Relaxed structures from a DFT study of Zn on Hf's site near the interface of amorphous HfO2 on amorphous InGa3Zn2O8

They can include metastable forms and reference structures, such as a clean host or a free molecule. Learned potentials proposed many of the starting structures, and made any amorphous part.

A periodic cell (Ga30Hf39In10O160Zn21, charge +1, net moment 1 μB), relaxed in HSE06:
260
Lattice="11 0 0 0 11 0 0 0 25.96" pbc="T T T"
Ga 0.871 4.779 0.136
O 0.591 1.238 0.396
Ga 1.781 9.239 0.542
O 0.63 7.818 0.638
O 4.473 5.687 0.716
O 4.283 10.93 0.665
O 10.205 5.742 0.862
O 3.458 8.404 0.893
Zn 4.707 1.839 1.021
In 9.692 2.38 1.103
O 7.642 9.858 1.331
O 7.191 5.816 1.627
Zn 7.234 0.759 1.743
O 1.782 5.409 1.655
Zn 7.066 7.894 1.794
In 9.717 9.768 1.848
O 0.938 10.225 1.91
Zn 5.679 4.543 2.039
Ga 1.343 1.209 2.137
O 6.176 2.572 2.142
Ga 4.466 9.72 2.101
O 3.093 1.954 2.19
Ga 0.445 6.694 2.196
O 9.08 7.727 2.331
O 0.527 2.942 2.387
In 3.41 6.713 2.431
O 9.279 0.801 2.481
Ga 8.858 5.526 2.52
O 8.84 3.65 2.554
Zn 2.596 3.78 2.693
O 5.188 8.024 2.85
O 5.722 0.002 3.011
O 1.642 7.784 3.085
O 4.198 4.886 3.354
O 3.268 10.109 3.44
O 10.549 5.707 3.494
Zn 7.482 2.817 3.634
Zn 3.981 0.942 3.723
Ga 1.438 9.58 3.713
Ga 0.141 4.005 3.869
O 1.12 0.685 4.047
O 10.235 9.611 4.001
O 8.126 6.023 4.255
In 10.036 0.762 4.503
O 1.871 4.233 4.546
In 9.012 7.915 4.481
Ga 6.707 10.619 4.498
Ga 5.395 7.849 4.702
O 7.057 8.852 4.672
O 7.974 0.957 4.941
O 3.429 6.889 4.871
O 10.236 2.924 5.045
O 6.557 3.552 5.104
Ga 3.423 5.043 5.143
O 3.637 1.92 5.283
Ga 7.176 5.181 5.544
O 1.56 9.254 5.563
O 5.864 6.429 5.725
O 5.835 0.231 5.992
In 1.841 1.233 6.007
Ga 2.729 8.012 6.132
Zn 5.011 2.892 6.173
O 4.535 8.693 6.327
O 9.69 7.882 6.44
O 10.764 0.316 6.541
Zn 10.97 9.31 6.669
Ga 7.409 1.124 6.768
Ga 10.418 3.394 6.807
O 4.028 4.53 6.827
Ga 4.688 10.38 7.114
O 1.006 2.611 7.334
O 10.514 5.135 7.313
O 7.92 5.198 7.257
Zn 5.636 7.251 7.412
O 2.97 10.998 7.372
O 6.282 2.34 7.584
O 9.047 2.329 7.569
Ga 9.099 6.61 7.62
O 2.006 7.445 7.718
O 8.267 10.778 7.784
Ga 9.886 0.645 8.194
O 7.368 7.667 8.248
Zn 0.893 5.91 8.292
O 5.723 10.415 8.614
In 7.672 3.635 8.678
O 0.358 9.855 8.655
Ga 4.21 4.716 8.76
Ga 7.406 9.447 8.845
O 4.514 6.686 8.888
Ga 2.155 10.38 8.906
Zn 1.752 2.707 9.028
Zn 5.444 1.591 9.199
O 3.744 2.946 9.175
O 10.173 6.927 9.206
Ga 2.812 7.426 9.454
O 6.01 4.689 9.559
O 2.327 5.531 9.634
O 3.411 9.21 9.574
O 1.932 0.823 9.978
O 9.879 1.038 10.02
Ga 10.69 8.726 9.999
O 7.147 2.126 10.123
O 8.931 9.371 10.115
In 6.315 6.696 10.19
O 8.857 4.218 10.447
O 6.402 8.9 10.484
O 1.285 7.902 10.621
Ga 4.824 9.943 10.642
Ga 9.537 5.925 10.693
O 4.78 0.762 10.77
O 1.125 3.209 10.781
Ga 8.309 1.035 11.028
Zn 0.449 0.527 11.129
In 3.28 2.075 11.215
O 8.134 6.924 11.184
Ga 1.825 4.874 11.427
Zn 7.244 3.568 11.568
O 3.516 4.092 11.742
O 10.95 5.389 11.734
Ga 7.931 8.909 11.654
O 5.07 6.733 11.861
O 0.074 9.694 11.905
In 10.282 3.255 12.093
O 7.715 10.789 12.23
O 4.449 9.431 12.354
O 8.386 2.202 12.525
Ga 4.732 5.123 12.546
Ga 1.111 8.14 12.514
O 0.016 1.404 12.824
O 2.09 6.432 12.852
O 2.84 1.088 12.981
O 6.258 4.223 13.001
Zn 5.653 8.147 13.148
O 7.541 8.367 13.323
O 1.252 3.811 13.368
O 10.583 7.473 13.453
Zn 10.439 10.581 13.498
Zn 3.479 10.345 13.627
O 9.677 4.321 13.895
Hf 0.261 5.598 13.932
Hf 7.466 0.904 14.114
O 2.085 8.746 14.082
Hf 1.567 2.03 14.162
O 4.332 5.338 14.4
Zn 8.917 7.658 14.418
O 5.772 2.123 14.718
Hf 3.192 7.027 14.685
O 9.014 10.831 14.766
O 4.923 8.051 14.955
O 0.66 0.11 15.1
Hf 5.78 4.116 15.063
O 6.18 10.715 15.283
O 8.482 2.266 15.411
O 1.723 5.753 15.386
O 3.041 2.486 15.549
O 3.399 10.655 15.551
O 7.357 5.171 15.7
O 10.194 5.981 15.744
O 0.36 2.512 15.831
Hf 9.141 4.228 15.889
O 7.974 8.062 16.025
Hf 4.68 1.087 16.139
Hf 1.625 9.621 16.134
Hf 9.982 1.033 16.163
Hf 6.172 8.943 16.409
O 2.714 7.764 16.588
O 0.07 8.256 16.603
O 5.451 3.932 17.028
Hf 0.843 6.426 17.08
Hf 1.954 3.064 17.237
O 10.996 4.114 17.236
O 10.185 10.496 17.424
O 5.487 7.236 17.526
Hf 9.175 8.613 17.597
O 6.018 1.219 17.661
Hf 6.869 5.724 17.843
O 3.595 1.923 17.927
O 8.463 4.324 17.886
O 7.543 9.791 17.865
O 2.21 10.124 17.914
O 9.55 1.835 18.009
O 2.266 4.901 18.024
O 4.989 9.725 17.982
Hf 3.694 8.118 18.446
O 1.152 1.796 18.547
O 8.28 7.007 18.512
O 10.798 5.712 18.746
Hf 5.388 2.865 18.826
O 1.628 7.533 18.917
Hf 10.035 3.591 19.02
Hf 10.053 0.267 19.311
Hf 2.714 0.532 19.327
Hf 6.42 10.901 19.258
O 6.018 4.875 19.407
O 10.185 8.851 19.404
O 3.802 6.522 19.724
O 6.988 2.163 19.876
Hf 1.729 5.634 19.924
O 4.691 0.9 20.029
Zn 9.525 6.8 20.094
O 3.236 9.423 20.109
O 8.322 10.792 20.22
O 0.817 10.881 20.242
O 0.708 3.863 20.312
O 4.247 3.389 20.429
O 9.828 2.05 20.543
O 8.915 4.69 20.525
Hf 0.977 8.802 20.512
O 6.173 9.589 20.916
O 2.423 1.621 21.144
Hf 4.723 5.256 21.132
O 0.434 6.828 21.168
Hf 0.591 2.208 21.54
Hf 7.688 3.093 21.507
O 8.309 7.473 21.469
O 2.637 5.497 21.719
Hf 8.17 9.456 21.804
O 9.3 4.627 21.892
Hf 4.368 9.01 21.861
O 10.349 9.461 21.9
Hf 4.246 1.957 22.012
O 6.653 4.8 21.985
O 5.279 7.102 22.011
O 2.306 8.396 22.155
O 4.252 10.903 22.529
O 6.251 2.079 22.577
Hf 7.104 6.627 22.846
O 4.243 3.904 22.891
Hf 1.63 6.703 23.015
O 0.468 0.825 23.221
O 8.668 2.509 23.205
O 0.509 3.325 23.166
O 7.169 8.599 23.473
O 8.705 10.558 23.504
Hf 10.69 10.058 23.744
Hf 9.661 4.184 23.92
O 0.285 8.094 23.904
O 3.19 1.626 24.041
O 4.291 8.851 24.011
O 8.661 6.157 24.286
O 0.324 5.665 24.435
O 3.12 6.298 24.36
Hf 7.068 2.091 24.536
O 5.812 5.881 24.473
Hf 3.925 10.774 24.571
O 6.065 0.202 24.702
Hf 1.288 2.053 24.681
Hf 4.114 4.417 24.769
O 1.906 10.213 24.961
O 8.084 3.766 25.23
Hf 7.494 9.85 25.151
Hf 10.168 7.227 25.309
O 5.378 2.957 25.444
Hf 4.63 7.379 25.357
O 10.678 3.384 25.519
O 2.321 3.732 25.461
O 9.575 9.232 25.531
Zn 7.254 5.397 25.727
O 8.192 1.114 25.93
O 6.351 8.233 25.918

A periodic cell (Ga30Hf39In10O160Zn21, charge -1, net moment 1 μB), relaxed in HSE06:
260
Lattice="11 0 0 0 11 0 0 0 25.96" pbc="T T T"
O 8.239 1.217 0.007
Ga 0.89 4.854 0.172
O 5.797 8.798 0.323
O 0.735 1.245 0.38
Ga 1.722 9.243 0.453
O 4.177 0.045 0.628
O 0.587 7.81 0.617
O 4.467 5.702 0.686
O 10.108 5.709 0.824
O 3.323 8.365 0.855
Zn 4.755 1.88 1
In 9.746 2.384 1.127
O 7.856 9.744 1.357
Zn 7.155 7.861 1.55
Zn 7.376 0.649 1.694
O 1.731 5.445 1.712
O 7.226 5.87 1.7
Ga 4.656 9.629 1.831
In 9.887 9.763 1.88
O 1.026 10.223 1.927
Zn 5.675 4.641 2.035
Ga 1.43 1.222 2.126
O 3.138 2.015 2.202
O 6.067 2.706 2.164
Ga 0.311 6.817 2.256
O 0.535 2.896 2.414
In 3.35 6.75 2.412
O 9.379 0.776 2.461
Ga 8.895 5.429 2.532
O 9.527 7.737 2.459
O 8.799 3.578 2.56
Zn 2.648 3.824 2.687
O 5.131 7.937 2.843
O 5.896 0.02 2.88
O 1.628 7.807 3.129
O 3.505 10.097 3.3
O 4.189 4.959 3.362
O 10.574 5.602 3.489
Zn 4.113 0.942 3.615
Zn 7.388 2.787 3.601
Ga 1.744 9.617 3.652
Ga 0.229 3.972 3.898
O 1.207 0.643 4.025
O 8.152 6.002 4.249
O 10.061 9.707 4.246
Ga 6.768 10.616 4.442
In 10.074 0.831 4.481
In 8.936 7.917 4.482
O 1.942 4.152 4.588
O 7.011 8.835 4.648
Ga 5.349 7.837 4.662
O 7.99 1 4.905
O 3.38 6.888 4.944
O 10.296 2.913 5.067
O 6.558 3.56 5.113
Ga 3.455 5.055 5.157
O 3.734 1.815 5.251
Ga 7.177 5.187 5.533
O 1.667 9.331 5.513
O 5.857 6.431 5.706
O 5.903 0.19 5.961
In 1.906 1.226 5.977
Zn 5.036 2.861 6.156
Ga 2.719 8.03 6.187
Zn 10.854 9.393 6.229
O 4.534 8.694 6.342
O 9.707 7.841 6.416
O 10.83 0.357 6.534
Ga 7.468 1.107 6.746
Ga 10.467 3.346 6.838
O 4.06 4.496 6.831
Ga 4.721 10.393 7.082
O 7.928 5.198 7.25
O 1.099 2.628 7.31
O 3.012 0.017 7.392
O 10.528 5.093 7.354
Zn 5.634 7.264 7.389
O 6.317 2.305 7.567
O 9.089 2.289 7.582
Ga 9.132 6.585 7.603
O 1.985 7.469 7.758
O 8.312 10.738 7.755
Ga 9.96 0.53 8.217
O 7.355 7.664 8.249
Zn 0.896 5.91 8.316
O 5.746 10.431 8.597
In 7.702 3.608 8.652
Ga 4.246 4.698 8.748
O 0.328 9.95 8.705
Ga 7.406 9.445 8.833
O 4.514 6.671 8.872
Ga 2.152 10.382 8.894
Zn 1.789 2.69 9.027
Zn 5.466 1.553 9.184
O 3.78 2.934 9.192
O 10.168 6.931 9.203
O 6.04 4.679 9.545
Ga 2.816 7.421 9.476
O 3.409 9.209 9.581
O 2.331 5.533 9.651
O 1.971 0.82 9.997
O 9.875 1.034 10.031
Ga 10.687 8.74 9.978
O 7.155 2.115 10.105
O 8.915 9.362 10.113
In 6.317 6.694 10.166
O 8.857 4.216 10.439
O 6.38 8.898 10.486
O 1.273 7.912 10.621
Ga 9.533 5.928 10.687
Ga 4.804 9.933 10.671
O 4.815 0.75 10.789
O 1.107 3.206 10.75
Ga 8.305 1.021 11.025
Zn 0.458 0.52 11.113
In 3.311 2.06 11.228
O 8.126 6.92 11.182
Ga 1.814 4.848 11.426
Zn 7.223 3.559 11.538
O 3.513 4.081 11.746
O 10.95 5.395 11.716
Ga 7.913 8.899 11.654
O 5.061 6.73 11.836
O 0.06 9.689 11.909
In 10.257 3.251 12.06
O 7.704 10.771 12.22
O 4.395 9.42 12.374
O 8.35 2.191 12.516
Ga 4.72 5.13 12.546
Ga 1.081 8.132 12.522
O 10.987 1.405 12.794
O 2.083 6.44 12.854
O 2.821 1.08 12.984
O 6.244 4.215 12.974
Zn 5.62 8.138 13.146
O 1.25 3.806 13.324
O 7.511 8.351 13.324
O 10.55 7.448 13.448
Zn 10.411 10.588 13.477
Zn 3.415 10.318 13.665
O 9.665 4.308 13.853
Hf 0.252 5.575 13.919
Hf 7.434 0.894 14.108
Hf 1.526 2.022 14.149
O 2.026 8.736 14.114
O 4.352 5.351 14.4
Zn 8.885 7.62 14.414
O 5.724 2.117 14.708
Hf 3.169 7.027 14.699
O 8.987 10.806 14.747
Hf 5.809 4.115 15.048
O 4.904 8.052 14.957
O 0.663 0.129 15.055
O 6.148 10.698 15.26
O 8.435 2.232 15.382
O 1.732 5.701 15.368
O 2.959 2.456 15.565
O 3.337 10.64 15.579
O 7.398 5.136 15.658
O 10.223 5.906 15.734
O 0.246 2.564 15.759
Hf 9.194 4.151 15.893
O 7.979 7.995 16.043
Hf 9.971 1.009 16.137
Hf 4.638 1.063 16.127
Hf 1.507 9.614 16.19
Hf 6.187 8.925 16.403
O 2.675 7.733 16.589
O 0.044 8.154 16.608
O 5.455 3.963 17.015
Hf 0.858 6.342 17.08
Hf 1.881 3.016 17.247
O 10.98 4.119 17.344
O 10.379 10.433 17.306
O 5.508 7.22 17.513
O 6.001 1.222 17.617
Hf 9.195 8.548 17.627
O 8.436 4.263 17.82
Hf 6.888 5.689 17.818
O 7.61 9.805 17.814
O 3.581 1.934 17.93
O 2.274 10.01 17.93
O 9.511 1.754 17.974
O 2.271 4.859 18.017
O 5.028 9.711 17.95
O 1.137 1.605 18.434
Hf 3.686 8.118 18.428
O 8.316 6.95 18.549
Hf 5.37 2.854 18.794
O 10.784 5.685 18.763
O 1.611 7.489 18.933
Hf 9.944 3.531 19.082
Hf 10.173 0.196 19.248
Hf 6.48 10.925 19.235
Hf 2.763 0.466 19.325
O 6.086 4.836 19.415
O 10.207 8.959 19.36
O 3.802 6.481 19.677
O 6.998 2.144 19.818
Hf 1.727 5.597 19.926
O 4.727 0.903 19.993
O 3.317 9.397 20.093
O 0.759 3.789 20.23
Zn 9.369 6.441 20.241
O 0.92 10.818 20.249
O 8.372 10.796 20.169
O 9.967 1.903 20.48
O 4.311 3.398 20.452
Hf 0.923 8.751 20.529
O 8.985 4.475 20.598
O 6.201 9.629 20.869
O 2.469 1.62 21.099
Hf 4.71 5.302 21.138
O 0.384 6.754 21.177
Hf 7.575 3.239 21.39
O 8.281 7.532 21.434
Hf 0.635 2.185 21.525
O 2.633 5.503 21.716
Hf 4.406 9.037 21.836
Hf 8.209 9.514 21.773
O 10.366 9.483 21.87
Hf 4.267 1.985 22.029
O 6.641 4.909 21.998
O 5.259 7.138 21.973
O 2.29 8.384 22.125
O 4.322 10.937 22.51
O 6.251 2.106 22.59
O 4.265 3.965 22.908
Hf 7.115 6.719 22.88
O 8.673 2.775 23.028
Hf 1.598 6.71 23.028
O 0.508 3.388 23.113
O 0.501 0.89 23.225
O 7.068 8.694 23.423
O 8.751 10.549 23.51
O 8.886 6.006 23.773
O 0.231 8.08 23.85
Hf 10.795 10.073 23.753
O 3.232 1.641 24.012
Hf 9.736 4.198 24.005
O 4.263 8.868 23.964
O 3.125 6.336 24.352
Hf 7.093 2.134 24.516
O 0.372 5.684 24.498
O 5.893 6.048 24.537
Hf 4.024 10.795 24.561
O 6.17 0.208 24.75
Hf 1.349 2.101 24.677
Hf 4.147 4.471 24.799
O 1.906 10.193 24.867
O 8.11 3.837 25.246
Hf 7.646 9.736 25.162
Hf 10.065 7.272 25.312
O 5.424 2.975 25.383
Hf 4.58 7.446 25.352
O 2.368 3.781 25.468
O 9.845 9.513 25.548
O 10.757 3.381 25.565
O 8.097 7.608 25.644
Zn 7.438 5.581 25.733
